Simulation summary

Task: estimate the ωB97M-V/SMD//B3LYP-D4 result for the reaction in which HF₂⁻, accompanied by NH₄⁺, splits the Si–N bond of the silicon nitride model fragment Si(NH₂)₂F-NHSiH₃ in an aqueous medium (3 further explicit waters, etchant at 1 mol/L, its parts already together, associative path) (remark: this method missed its lab check).
Answer: electronic complexation energy (reactant complex minus separated reactants) -48.6 kJ/mol, electronic energy change from the separated reactants to the first transition state (forming the Si-F bond) -44.6 kJ/mol and electronic energy at the third saddle point (forming Si···O bond) with the separated reactants taken as zero -77.5 kJ/mol

Q: What does ωB97M-V/SMD//B3LYP-D4 give for the Hf-N bond-breaking reaction in wet etching of an oxidized hafnium nitride surface (modeled as the cluster HfF₃-NHHf(OH)₃) by aqueous HF (3 further explicit waters, etchant at 1 mol/L, a path on which the metal first binds the new group) (remark: this method missed its lab check; includes the metal's uptake of water; the metal may hold too few waters; forms with a further bridge, which can be much lower, were left out)?
A: The electronic complexation energy (reactant complex minus separated reactants) is -259.4 kJ/mol, the electronic energy change from the separated reactants to the first transition state (forming the Hf-F bond) is -229.2 kJ/mol, the ΔEel of the intermediate vs. separated reactants (scissile bond intact, new non-aqua ligand on the metal) is -321.2 kJ/mol, the electronic energy of the hafnium–nitrogen bond cleavage transition state (TS2) referenced to the infinitely separated reactants is -248.3 kJ/mol and the electronic energy of the post-reactive complex measured from the reactants at infinite separation is -351.6 kJ/mol.

Task: estimate the ωB97M-V/SMD//B3LYP-D4 result for the silicon nitride wet-etch step in which two HF molecules cleave the Si-N bond of the model cluster Si(NHSiH₃)(NH₂)₂-NHSiH₃ in water (3 further explicit waters, etchant at 1 mol/L, its parts already together, associative path) (remark: this method missed its lab check).
Answer: electronic complexation energy (reactant complex minus separated reactants) -74.3 kJ/mol, electronic energy of the first transition state (Si–F bond formation with hydrogen transfer) with respect to the isolated reactants -67.2 kJ/mol, ΔE_elec of the first intermediate (adduct) vs. separated reactants -120.6 kJ/mol, electronic energy of TS2 (2 H transfers) relative to the separated reactants -116.2 kJ/mol, relative electronic energy of the second intermediate (adduct, separated reactants set to zero) -160.5 kJ/mol and electronic energy at the third saddle point (forming Si···F bond) with the separated reactants taken as zero -123.3 kJ/mol

Q: What does ωB97M-V/SMD//B3LYP-D4 give for the aqueous cleavage of the Si-O bond of Si(NH2)3-OSiH3 (a cluster model of silicon oxynitride) by HO2⁻ (keeping its O-O bond) (3 further explicit waters, etchant at 1 mol/L, associative path) (remark: this method missed its lab check)?
A: The electronic complexation energy (reactant complex minus separated reactants) is -41.6 kJ/mol, the electronic energy of the first transition state (Si–O bond formation with hydrogen transfer) with respect to the isolated reactants is -13.5 kJ/mol, the ΔE_elec of the first intermediate (adduct) vs. separated reactants is -62.1 kJ/mol, the electronic energy change from the isolated reactants to transition state 2 (hydrogen transfer) is -52.9 kJ/mol, the relative electronic energy of the second intermediate (adduct, separated reactants set to zero) is -80.9 kJ/mol and the electronic energy at the third saddle point (forming Si···O bond) with the separated reactants taken as zero is -25.5 kJ/mol.